- Ba7BiCu4Ir4O24 (space group P1): r2SCAN+U formation energy -1.8 eV atom⁻¹
- LiGaTi2N4 (space group I-4): HSE06 formation energy -1.1 eV atom⁻¹
- BeHgSi2As4 (space group I-4): HSE06 formation energy -0.1 eV atom⁻¹
- Mg3Ni7B2 (space group R-3m): r2SCAN formation energy -0.3 eV atom⁻¹
- Ta4CdC2 (space group P63/mmc): r2SCAN formation energy -0.5 eV atom⁻¹
- MgV2F12 (space group P21): r2SCAN+U+rVV10 formation energy -3.0 eV atom⁻¹
- GaSi18As6 (space group P-31m): r2SCAN formation energy 0.0 eV atom⁻¹
- GaAlAs2O8 (space group P-1): r2SCAN formation energy -1.9 eV atom⁻¹
- Sc6Sb3N5 (space group P-3m1): r2SCAN formation energy -1.6 eV atom⁻¹
- TiTaNbC3 (space group Imm2): r2SCAN formation energy -0.8 eV atom⁻¹
- Ba35GdSnGe15O4 (space group Pm): r2SCAN formation energy -0.9 eV atom⁻¹
- LiGdMg2Mo6O16 (space group P3m1): r2SCAN+U formation energy -2.3 eV atom⁻¹
- Sc3Co4Sn (space group R-3m): PBEsol formation energy -0.4 eV atom⁻¹
- NaRh3O6 (space group C2/m): r2SCAN formation energy -1.0 eV atom⁻¹
- Li6O2Te (space group Fm-3m): HSE06 formation energy -1.5 eV atom⁻¹
- 2H-NbS2 (space group P63/mmc): r2SCAN formation energy -1.2 eV atom⁻¹ [experimental value: NbS2 (phase not stated): formation enthalpy = -356 kJ/mol (298.15 K)]
- Li4Hg16Zn13Mn2Se32 (space group Cmm2): r2SCAN+rVV10 formation energy -0.5 eV atom⁻¹
- Hf12N15H (space group R3): r2SCANh formation energy -1.7 eV atom⁻¹
- Li2Mg3Ni (space group P-3m1): r2SCAN formation energy 0.0 eV atom⁻¹
- TlIn2O3(OH)3 (space group Pnma): HSE06+D3 formation energy -1.3 eV atom⁻¹
- Zn3Ga6SnGe2As3P9 (space group Cm): PBEsol formation energy -0.3 eV atom⁻¹
- Pd3Cu21Ag2Au10 (space group C2/m): PBEsol formation energy 0.0 eV atom⁻¹
- La3Sc2Si3O9N3 (space group R-3c): HSE06 formation energy -2.8 eV atom⁻¹
- ordered Ga0.5Al0.5As (space group P63mc): r2SCAN+rVV10 formation energy -0.5 eV atom⁻¹